Computed values

When the etch step (*O)2SiF2 + HF(g) → (*O)SiF3 + *OH (HF breaking the Si-O back bond, with a neighbouring group of the surface as the proton's relay; once the site has reacted with 1 HF) on OH-covered amorphous SiO2 (4.1 nm⁻²) (starting geometry around one Si atom: Si-F bonds of 1.57 and 1.57 Å, Si-O bonds of 1.61 and 1.61 Å, in a cell of 1.45 nm²) is calculated with transition-state theory on ωB97M-V//r²SCAN+rVV10 (remark: r2SCAN+rVV10 missed its lab check on barriers; a higher saddle may lie on the way; one patch of a glass that a learned potential made; one site of one small amorphous model; the surface is metastable, as it has a lower form), the log10 of the pseudo-first-order rate constant in s⁻¹ per free site, from the gas at 1 Torr and 250 °C is -9.1, the log10 of the pseudo-first-order rate constant in s⁻¹ per free site, from the gas at 1 Torr and 600 °C is -4.8, the log10 of the kinetic constant in s⁻¹ for the adsorbed molecule passing over the barrier at 25 °C is -19.0, the log10 of the kinetic constant in s⁻¹ for the adsorbed molecule passing over the barrier at 250 °C is -6.1 and the log10 of the kinetic constant in s⁻¹ for the adsorbed molecule passing over the barrier at 600 °C is 0.8.
When the reaction Si-H* + Si2Cl6 → Si-Cl* + SiH(SiCl3)Cl2 (ligand's swap with surface hydrogen; SiCl3 = trichlorosilyl) on Si(100)-(2×1), with one H on each dimer atom (1.18 nm² cell) is calculated with transition-state theory on RPBE//r²SCAN+rVV10 (remark: not checked against measurements), the log_10 r for barrier crossing from the gas phase (r in s⁻¹ per unoccupied site, p = 1 Torr, T = 100 °C) is -28.4, the log_10 r for barrier crossing from the gas phase (r in s⁻¹ per unoccupied site, p = 1 Torr, T = 200 °C) is -22.3, the log_10 r for barrier crossing from the gas phase (r in s⁻¹ per unoccupied site, p = 1 Torr, T = 300 °C) is -18.3 and the log_10 r for barrier crossing from the gas phase (r in s⁻¹ per unoccupied site, p = 1 Torr, T = 400 °C) is -15.5.